DFT results

scalar-relativistic r2SCAN gives C (free atom, neutral) (lowest spin-unrestricted state found) a net number of unpaired spins of 2 and a highest occupied orbital energy of -6.57 eV.
DD-PBE0 on HSE06 geometries predicts that a complex of an As substitutional on Si and a C substitutional on Si (As_Si–C_Si) in α-quartz silica (charge 0, spin 1/2, about C1 symmetry, nucleus: Si with 4 O at 1.61 to 1.62 Å, 3.18 Å from the atom with the most spin) (remark: this charge is never the stable one) has a net spin within the atom's Voronoi cell of 0.005 electrons.
When Ni2Si (Pnma) is measured, the work function is 4.9 eV. RPBE//rev-vdW-DF2 predicts that dinickel silicide (011) (space group #62) (outer planes as cut: Ni2/Ni2/Si2/Si2 at depths of 0.0/0.9/1.0/1.9 Å, axes: 5.0 × 3.7 × 7.0 Å) (remark: not checked against measurements) has a workfunction of 4.41 eV.
DD-RSH-CAM gives a Si substitutional on O (Si_O) in hafnium oxide (space group #29) (on the 4a site with 3 Hf + 1 O neighbours at a mean 2.21 Å) a (+2/0) CTL above the VBM of 4.75 eV, a (+2/0) CTL below the CBM of 2.35 eV, a (0/-2) CTL above the VBM of 5.38 eV and a (0/-2) CTL below the CBM of 1.73 eV.
DFT-r2SCAN gives an O atom (bonded to 2 In and 1 Ga; to 2 In and 2 Ga without the defect; 2.37 Å from the defect) at interstitial H (charge -1; as a hydroxyl; nearest metals Ga at 2.4 Å, Zn at 2.7 Å, In at 2.7 Å, Ga at 2.9 Å and Ga at 3.0 Å) in amorphous InGaZnO4 (remark: not checked against measurements; a learned potential made the glass; metals trap two of the electrons, and in HSE06 such forms are almost never as stable as charge +1; includes a lasting rearrangement of the glass; without the cell's charged background, about 0.2 eV higher per unit of positive charge; with the core hole its sign may differ) a ΔEB(O 1s, initial state) with respect to the pristine-film O average of -0.16 eV and an O 1s binding energy shift in the initial-state approximation, relative to the same atom without the defect of -0.78 eV.
transition-state theory on rev-vdW-DF2//r2SCAN+rVV10 gives the reaction Mg(C5H5)2(g) + H* → MgC5H5* + C5H6(g) (exchange with a surface group; the molecule's C atom bonds to the surface group's H atom, and the rest of the molecule stays on the surface) at a surface Ga atom on H-covered GaN(0001) (H on three top atoms in four, 1.05 nm² cell) (remark: not checked against measurements; crowded by its periodic images; other bonds change too; the products lie above the transition state) a log10 of the rate constant in s⁻¹ from the adsorbed state at 700 °C of 6.4, a log10 of the rate constant in s⁻¹ from the adsorbed state at 900 °C of 7.4 and a log10 of the rate constant in s⁻¹ from the adsorbed state at 1100 °C of 8.2.
r2SCAN+rVV10 gives a single Mo adatom on Cu(100) with Zr in a quarter of its top layer (remark: this method missed its lab check on metal adatoms; functionals disagree on its spin; the added element's arrangement is assumed; one such structure, met by chance) an adsorption energy relative to the gas-phase atom after incorporation into or restructuring of the surface of -5.200 eV.
RPBE//r2SCAN+rVV10 gives the ligand transfer F* + SiCl(CH3)3 → Cl* + SiF(CH3)3, which hands Cl to a top Zn atom (originally bonded to 4 F and 1 O) on fluorinated hexagonal wurtzite (P6_3mc) ZnO(10-10) with 11.9 F/nm² (1.34 nm² cell) (remark: not checked against measurements; the surface is metastable, as it has a lower form) an adsorption energy before reaction (negative if bound) of 0.49 eV, a reaction energy ΔE = E(separated products) − E(separated reactants) of -0.77 eV, a reaction energy before product desorption, relative to the separated reactants of 0.33 eV and an E_des of the gaseous product of -1.09 eV.
As measured, ScAl (Pm-3m) has a = 3.45 Å (CsCl type, 298 K). DFT-PBEsol gives B2 ScAl (space group #221) a unit-cell parameter a of 3.345 angstrom.
r2SCAN+rVV10//rev-vdW-DF2 gives cyclo-C(CH2CH3)CH(O)CHCHCHCH adsorbed on Ru(10-11) (remark: the same calculation in rev-vdW-DF2 missed its lab check) an E_form (ref. CH4(g), H2O(g), H2(g)) of 5.88 eV.
HSE06 ΔSCF predicts that a Ga atom (bonded to 4 N at 1.94 to 1.97 Å; 3.4 Å from the defect's centre; 3.9 Å into the GaN from the interface at the N face (000-1) of GaN) at interstitial H (charge +1; 5.2 Å into the GaN from the interface at the N face (000-1) of GaN) in a stack of polar-oriented GaN with SiO2 overlayers (remark: atoms' shifts narrowly missed their lab check; one small model of the interface) has a Ga 2p core-level shift relative to the mean binding energy inside defect-free GaN of 0.45 eV.
DFT-HSE06 predicts that interstitial O in non-crystalline In-Ga oxide of metal ratio In:Ga = 3:1 (at a site where it rests at charge 0 as a peroxide ion, with O bonded to In at 2.20 Å, In at 2.24 Å, and O bonded to Ga at 1.89 Å, In at 2.14 Å, Fermi level at the conduction band minimum, against ½O2) (remark: a learned potential made the glass; not checked against measurements, and a related check on crystals missed; one site in one model) has a formation energy at charge 0 of 0.71 eV and a formation energy at charge -2 of -0.40 eV.
r2SCAN+rVV10 gives a surface Ti atom (bonded to 5 O, and to O of the adsorbate; 1.6 Å below the adsorbate-free surface's top heavy atom) beside intact adsorbed iPrOH on hydroxylated anatase TiO2(001) surface (4.7 terminal OH/nm²) (coverage 0.78 per nm²) (remark: the real surface's full reconstruction is left out) a shortest Ti–O bond length of 1.82 angstrom, a largest bonded Ti–O distance of 1.99 angstrom and a r(Ti_surf–O_ads) of 2.16 angstrom.
r2SCAN + Landauer transport predicts that the Ru-rich antiphase boundary formed on (1 1 1) between domains of CsCl-type RuAl displaced by 1/2[1 -1 1] (remark: this method missed its lab check on pure metals' clean boundaries) has a resistance-area product of 3.40 fΩ m², an average probability of electron reflection of 82.5 % and a Landauer–Büttiker conductance per unit area of 0.2429 ×10¹⁵ S/m².
ωB97M-V//r2SCAN+rVV10 gives CF4 on the hydroxylated (0001) face of alpha-phase Al2O3 bearing 15.3 bridging OH nm⁻² (coverage 0.73 per nm², intact) (remark: not checked against measurements) an E_ads (negative for stable adsorption) of -0.27 eV.
optB88-vdW on rev-vdW-DF2 geometries predicts that an ordered monolayer of the thiol C10H5F17S (R-SH → RS* + ½ H2, R = 1H,1H,2H,2H-perfluorodecyl) on bare W(110) (remark: not checked against measurements; a small difference, which magnifies errors) has a reaction energy per additional molecule as coverage goes from 2.36 to 2.83 nm⁻² (negative if favourable) of -3.1 eV and a reaction energy per additional molecule as coverage goes from 2.83 to 3.54 nm⁻² (negative if favourable) of -3.6 eV.